Simulation summary

Compound; Space group; System; Theory; Remark; Bulk modulus [GPa]; measured
metallic silver; -; -; LAK; -; 78; bulk modulus = 100 GPa (fcc, commercial purity)
AgCuS; Cmcm; -; PET-OMat-S (machine-learned potential); -; 43; -
cesium hexaiodotellurate(IV); Fm-3m; -; MACE-MPA-0+D3(BJ) (machine-learned potential); -; 13; -
YSc4GaN6; Cmmm; -; PBEsol; -; 199; -
lithium indium disulfide; P3m1; -; PBEsol; -; 37; -
ordered Hf0.5Zr0.5N; P4/mmm; -; PBE; -; 261; -
SnZnTe2; R-3m; -; PBEsol; -; 54; -
LaFeAl2O6; Fm-3m; -; PET-OMat-S (machine-learned potential); not the ground state; 173; -
TiN; Fm-3m; on the lattice of HfN; PET-MAD-S 1.6 (machine-learned potential); -; 113; unstrained TiN (cubic, Fm-3m): bulk modulus = 325 GPa
MnPd3; Pm-3m; on the lattice of MnNi3; SevenNet-0 (machine-learned potential); -; 563; -
luzonite-type In0.75Ga0.25As; P-43m; -; PBE; -; 51; -
HfNbC2; Imma; -; MACE-MPA-0 (machine-learned potential); -; 303; -
MoZn3; Pm-3m; -; SevenNet-l3i5 (machine-learned potential); -; 134; -
rock-salt hafnium(III) nitride; Fm-3m; -; LDA; -; 303; bulk modulus = 306 GPa (rock salt, from single-crystal elastic constants)
ordered GaSe0.5S0.5; P-6m2; -; PET-OMat-S+D3(BJ) (machine-learned potential); -; 34; -
SrEuMg4Sb4; P2/m; -; PET-OMat-S (machine-learned potential); -; 37; -
Pb2HfTiO6; Fm-3m; -; PBEsol; -; 186; -
LaSc2S4I; P4/mmm; -; PET-OMAD-S (machine-learned potential); -; 50; -
CoCuSnBi; P3m1; -; PET-OMat-S (machine-learned potential); -; 81; -
TaZr3Si2Ge2; Pm; -; PET-MAD-S 1.6 (machine-learned potential); -; 137; -
V6PtSi; Pm-3; -; PET-OMat-S (machine-learned potential); -; 194; -
ZrTaSi2; R-3m; -; PET-MAD-S 1.6 (machine-learned potential); -; 139; -
RuCoNiSi6; I4mm; -; PET-OMat-S (machine-learned potential); -; 149; -
molybdenum; -; -; PBEsol; -; 284; bulk modulus = 273 GPa (bcc, 298 K)